{"formula": "ordered Zn0.25Cd0.75Se", "sg": "Amm2", "xc": "Stillinger-Weber (force field)", "energy of mixing from ZnSe and CdSe in the P42/mnm structure [meV/atom]": 11.38}